We ran HSE06 hybrid DFT on vacancy-compensated Ga-doped Pca2₁ Hf₀.₅Zr₀.₅O₂, Ga on 6.25% of cation sites and vacancies on 1.56% of O sites (stress-free, one quasi-random Hf15Zr15Ga2O63 cell, single domain, axis 1 the long one and 3 along the polarization as counted from fluorite) (remark: not checked against measurements) and found that its elastic tensor component C11 is 309 GPa, its elastic tensor component C22 is 395 GPa, its elastic tensor component C33 is 402 GPa, its elastic tensor component C23 is 131 GPa, its elastic tensor component C13 is 90 GPa and its elastic tensor component C12 is 119 GPa.
We ran DFT-LDA on wurtzite Al₀.₆₇Sc₀.₃₃N doped with Be on 12.5% of cation sites and charge-compensated by vacancies on 4.17% of the N sites (stress-free, one quasi-random Al26Sc16Be6N46 cell, single domain) (remark: not checked against measurements) and found that its elastic tensor component C11 is 269 GPa, its elastic tensor component C12 is 147 GPa, its elastic tensor component C13 is 126 GPa, its elastic tensor component C33 is 161 GPa and its elastic tensor component C44 is 97 GPa.
When Gd–Ti co-doped polar o-phase ZrO₂ (Pca2_1) with Gd on 12.5% and Ti on 6.25% of cation sites, compensated by vacancies on 3.12% of O sites (stress-free, one quasi-random Zr26Gd4Ti2O62 cell, single domain, axis 1 the long one and 3 along the polarization as counted from fluorite) is calculated with DFT (PBEsol) (remark: not checked against measurements; the polar phase is strongly distorted), the elastic tensor component C11 is 329 GPa, the elastic tensor component C22 is 364 GPa, the elastic tensor component C33 is 358 GPa, the elastic tensor component C23 is 125 GPa, the elastic tensor component C13 is 106 GPa and the elastic tensor component C12 is 136 GPa.
When vacancy-compensated Sc-doped Pca2₁ HfO₂, Sc on 12.5% of cation sites and vacancies on 3.12% of O sites ((001) film at -2% biaxial strain, one quasi-random Hf28Sc4O62 cell, single domain, axis 1 the long one and 3 along the polarization as counted from fluorite) is calculated with r2SCAN+rVV10 (remark: not checked against measurements), the elastic tensor component C11 is 437 GPa, the elastic tensor component C22 is 417 GPa, the elastic tensor component C33 is 430 GPa, the elastic tensor component C23 is 154 GPa, the elastic tensor component C13 is 139 GPa and the elastic tensor component C12 is 196 GPa.